Simulation summary

1. Ti2Ta3WOs4 (space group Cmmm): PBE formation energy per atom -0.45 eV/atom